Simulation summary

low-cristobalite SiO2 (101) facet terminated by single silanols at 4.9/nm², C atom (in C5H13O2Si; bonded to 3 H and O; one of 2 alike) of the adsorbed product of the step O-H* + Si(nPr)(OMe)3 → O-Si(nPr)(OMe)2* + MeOH, coverage 0.61 × 10¹⁴ cm⁻² / r2SCAN+rVV10 (remark: the product may have lower forms) / C–H bond length 1.09 angstrom / C–O bond length 1.43 angstrom / height h above the top non-H atom of the adsorbate-free slab 1.7 angstrom